DFT results

Co2Fe (C2/c, monoclinic), +2.4% axial strain in the [010] direction / EAM (force field) / atomic volume: 11.3 Å³/atom